| Crystal | Space group | Theory | Result | experiment |
|---|---|---|---|---|
| Er₂Au | Pnma, #62 | DFT-r2SCAN | mass per unit volume 11.74 g/cc; decomposition energy (negative if stable) -57 meV atom⁻¹; total DOS at the Fermi energy 0.79 per eV per atom | - |
| NbTe₂ (niobium(IV) telluride) | Cc, #9 | r2SCAN+D4 | mass per unit volume 6.98 g/cc; decomposition energy (negative if stable) 16 meV atom⁻¹; total DOS at the Fermi energy 0.41 per eV per atom | NbTe2 (hexagonal): density 7.6 g/cm³ (298 K) |
| Ba₆Hf₃S₁₃ | P2, #3 | r2SCAN+rVV10 | mass per unit volume 4.94 g/cc; decomposition energy (negative if stable) 25 meV atom⁻¹; cohesive energy Ec 5.48 eV/atom | - |
| Hf₂ZrSi₂ | P4/mbm, #127 | DFT-r2SCAN | mass per unit volume 9.21 g/cc; decomposition energy (negative if stable) 23 meV atom⁻¹; cohesive energy Ec 6.40 eV/atom; total DOS at the Fermi energy 0.68 per eV per atom | - |
| K9HC13O(OH)8 | P1 | r2SCAN+rVV10 | mass per unit volume 2.20 g/cc; decomposition energy (negative if stable) 45 meV atom⁻¹; cohesive energy Ec 4.83 eV/atom | - |
| Mn4Pd | Immm | DFT-r2SCAN | mass per unit volume 7.32 g/cc; decomposition energy (negative if stable) 7 meV atom⁻¹; cohesive energy Ec 3.61 eV/atom; total DOS at the Fermi energy 0.51 per eV per atom | - |
| SrCu₉Al₄ | I4/mcm, #140 | DFT-r2SCAN | mass per unit volume 6.31 g/cc; decomposition energy (negative if stable) -9 meV atom⁻¹; cohesive energy Ec 3.91 eV/atom; total DOS at the Fermi energy 0.42 per eV per atom | - |
| Cr₁₂Ge₆O₂₇Cl₄F₂ | C2, #5 | r2SCAN+U+rVV10 | mass per unit volume 3.75 g/cc; decomposition energy (negative if stable) 61 meV atom⁻¹ | - |